Simulation summary

According to HSE06+D3, C6H8I4Hg2N2 in P-1 has a mean atomic volume of 19 Å³/atom.